According to DFT (LDA), orthorhombic InPS3 (Immm) (remark: doubtful: it relaxed to a cell whose proportions differ from the given one's by over 8%) has a calculated band gap of 0.94 eV.
According to optB88-vdW, tetragonal VAu3Te4 (P-42m) has a calculated band gap of 0.00 eV.
According to MVS, SrHOF (P63mc) (+3% shear strain between [1-100] and [11-20]) has a calculated band gap of 5.66 eV.
At the DFT-r2SCAN level, monoclinic Sc8B2N2Se3S (C2/m) (cell parameters taken from Sc8C2N2Se3S) shows a calculated band gap of 0.00 eV.
According to DFT-HSE06, Mg2Pt9Pd (P4/mmm) has a calculated band gap of 0.00 eV.
At the DFT-PBEsol level, rhombohedral SrRbCl3 (R-3) shows a calculated band gap of 5.27 eV.
According to DFT (LDA), Mn5Ni (P63/mmc) has a calculated band gap of 0.00 eV.
At the DFT-HSE06 level, orthorhombic CdCu2SiTe4 (Aem2) shows a calculated band gap of 0.00 eV.
At the DFT-HSE06 level, orthorhombic B3P2As (Pmm2) (at a pressure of 4 GPa) shows a calculated band gap of 1.88 eV.
According to AM05, tetragonal In2PdF5 (P4/mmm) has a calculated band gap of 0.00 eV.
According to DFT (LDA), monoclinic HgIn4Se3 (P2/c) has a calculated band gap of 0.00 eV.
According to r²SCAN+rVV10, Ga2B2N3As (Imm2) (on the lattice of Al2B2N3As) has a calculated band gap of 1.91 eV.